Computed values

| Formula | Space group | Case | Functional | Remark | Result | lab value |
|---|---|---|---|---|---|---|
| AlN | F-43m | (110) surface, 7.8 Å film | PBEsol+D3 | - | ionization energy 5.52 eV | AlN (P63mc): ionisation energy 9.5 eV (air-exposed epitaxial film, unchanged after sputter and anneal, synchrotron ARUPS) |
| CoMnHf2 | No. 123 | (110)-oriented surface, 6.6-Å-thick slab | PBEsol | doubtful | nearest-neighbor distance averaged over all atoms 2.620 Å; film thickness t from the outermost nuclear positions 4.403 Å; closest atom–atom distance 2.547 Å | - |
| PdPtSe3S | No. 4 | - | rev-vdW-DF2 | - | ΔHf -0.27 eV/atom | - |
| Y4P2S3 | No. 187 | - | MS2 | doubtful: the k-points may have missed a band edge, or a crossing of bands | calculated largest eigenvalue gap in the neighborhood of the Fermi level 0.364 eV; calculated E_gap (HOMO-LUMO) 0.364 eV | - |